With HSE, we obtain for V2LiNaO6 in C2/c a computed band gap of 4.72 eV. With r²SCAN, we obtain for LiP2 in C2/m a computed least direct gap of 1.56 eV.